According to MS1, ZrMo2AlN4 (P3m1) has a calculated bandgap energy of 0.0 eV. At the DFT (PBEsol) level, HfZrCoNi (Amm2) (-2% biaxial strain in the (001) plane) (remark: without LO-TO splitting) shows a highest optical phonon frequency at Γ of 236 cm⁻¹. At the DFT-LDA level, TaCu2Ga3 (P4/mmm) (remark: doubtful: it includes the strain energy of another functional's geometry) shows a formation energy from the elements of 0.0 eV/atom. According to DFT-LDA, cubic Pt3Al (Pm-3m) (-2.25% strain applied along the [111] axis) has a calculated bandgap energy of 0.0 eV. According to DFT (PBEsol), tetragonal WCu2Ni (I4/mmm) has an elastic tensor component C13 of 220.1 GPa, an elastic tensor component C33 of 252.2 GPa, an elastic tensor component C44 of 149.5 GPa, an isotropic Poisson ratio (VRH) of 0.359, a polycrystalline longitudinal sound velocity of 5.129 km/s and a shear sound speed (polycrystalline) of 2.407 km/s. According to DFT (PBEsol), rhombohedral K3WO3F3 (R3) has a low-frequency dielectric constant of 7. At the HSE06+BSE level, orthorhombic Hf3TiO8 (Immm) (with the lattice vectors of Hf3SiO8) shows a binding energy of the lowest Q = 0 exciton of 0.667 eV and an index of refraction n at a wavelength of 589 nm accounting for electron-hole attraction of 2.225. According to hybrid DFT (HSE06), Mo2GaC MAX phase (P63/mmc) (remark: doubtful: it includes the strain energy of another functional's geometry) has a formation energy from the elements of -0.1 eV/atom. According to DFT (PBEsol), RbCuSe (I4/mmm) has a conduction-band effective mass of 0.49 m_0. According to N12, monoclinic Ag2TiInO4 (C2/m) (with the lattice vectors of Ag2CrInO4) has a near-Fermi-level density of states (DOS, window half-width ≈ 0.4 eV) of 0.449 states/eV per atom and a maximum site-projected spin moment of 0.200 μ_B. According to DFT (PBEsol), monoclinic BaSrHf3Se8 (Cm) (remark: doubtful) has a low-frequency dielectric constant of 23. At the DFT (r2SCAN) level, cubic Ba2RuZnO6 (Fm-3m) (-1% strain applied along the [111] axis) (remark: not the ground state) shows a mean atomic volume of 13 Å³/atom. At the MS-PBEl level, orthorhombic Mg5Y (Cmmm) ([001]–[100] shear strain: +2.4%) shows a near-Fermi-level density of states (DOS, window half-width ≈ 0.2 eV) of 0.565 states/eV per atom, an E_strained − E_unstrained of 1.360 meV/atom and a shear component of the stress tensor of 0.745 GPa. According to DFT (PBEsol), rhombohedral Ca3SeO6 (R-3) has a mean atomic volume of 12 Å³/atom. According to SevenNet-l3i5 (machine-learned potential), orthorhombic SrMn2NAs (Cmcm) has a formation energy from the elements of -0.5 eV/atom. At the DFT (r2SCAN) level, tetragonal Zn2SiGeSb4 (I-4) shows a crystal density of 5.334 g/cm^3, an average nearest-neighbour interatomic distance of 2.614 Å, a lattice constant a of 6.091 Å, a length of lattice vector c of 12.06 Å, an average bond length from Ge to its 4 closest atoms of 2.657 Å and an average bond length from Si to its 4 closest atoms of 2.599 Å.